Calculated properties

## In2Se3 [Imm2], temperature: 300
DFT-r2SCAN results
largest eigenvalue of κ_lat (r2SCAN, phonon BTE, T = 300 K): 4.03 W/m·K
r2SCAN BTE phonon thermal conductivity κ_ph in the direction of poorest heat conduction at 300 K: 1.63 W/m·K
κ_ph anisotropy ratio (max/min, 300 K, r2SCAN-BTE): 2.48
κ_L (avg., isotopically pure, 300 K, r2SCAN-BTE): 2.51 W/m·K
average frequency-normalised phonon linewidth at 300 K (Boltzmann transport, r2SCAN): 2.1 %
off-diagonal fraction κ_OD/κ_L at 300 K (BTE, r2SCAN): 2 %